We ran PET-OMat-S (machine-learned potential) on a P_Si center (site 2 of 5) in Ge9Si5 (Cm, monoclinic) (1 in 15) and found that its energy of substitution is 0.14 eV.
When a Ta_W center in WMoO4 (P-6m2, hexagonal) (under +2% of biaxial strain in the (0001) plane, 1 in 4) is calculated with rev-vdW-DF2, the energy of substitution is -1.57 eV.